With vdW-DF3-opt1, we obtain for K4BeP2 (R-3m) (remark: doubtful: it includes the strain energy of another functional's geometry) a formation energy from the elements of -0.44 eV per atom.
Calculations on BaMgO2 (P4/nmm) with OFR2 yield a formation energy from the elements of -2.69 eV per atom.
With LDA, we obtain for Ti2Ru4Ni2AlSi3 (I4mm) (remark: doubtful: it includes the strain energy of another functional's geometry) a formation energy from the elements of -0.66 eV per atom.
Calculations on HfFeNiSi2 (I-4m2) with GGA-PBEsol yield a formation energy from the elements of -0.76 eV per atom.